First-principles data

According to r²SCAN with half a core hole, the mean spectrum of 8 random O atoms in non-crystalline InGaZnO4 formed by cooling at 3 kelvin per picosecond (pristine, quenched model 5, 1 eV broadening, energies calibrated against the measured ZnO peak) (remark: not checked against measurements; a learned potential made the glass) has a peak cross-section of the O K-edge absorption (1st of 2 peaks) of 0.93 Mb and a peak cross-section of the O K-edge absorption (2nd of 2 peaks) of 0.93 Mb.